Crystal	Case	Theory	Remark	Shortest Ru–Ru bond length [Å]	Longest Ru-Ru bond distance [Å]	Interatomic distance of the Ru-Al bond (substrate to adsorbate) [Å]
clean (0001) surface of ruthenium	surface Ru atom (bonded to 9 Ru, and to Al of the adsorbate; level with the adsorbate-free surface's top heavy atom; one of 2 alike) beside reacted AlCl3 (split into AlCl2 (on Ru) and Cl (on Ru)), 0.99 nm⁻² coverage	r²SCAN+rVV10	other products may be lower	2.57	2.76	2.55